Q: What does PBE give for the (001) surface of MgZnO2 in I41/amd (4.3 Å film)?
A: The theoretical band gap is 1.18 eV.
Experimentally, Mg0.5Zn0.5O (alloy) has a band gap of 4.5 eV (film).

Q: What does MS2 give for the (1 0 0) facet of TeSe in C2 (t_film = 5.6 Å)?
A: The work function is 5.49 eV.

Task: estimate the RPBE result for the (100) surface of ZrTiSi2 in Pmn21 (9.3 Å film).
Answer: density of states within about 0.2 eV of the Fermi level 0.496 states/eV per atom

Task: estimate the PBEsol result for a neutral O vacancy (next to 2 Zr) in Ba2TaZrO6 in P4/mmm (30-atom cell).
Answer: density of states within about 0.4 eV of the Fermi level 0.248 states/eV per atom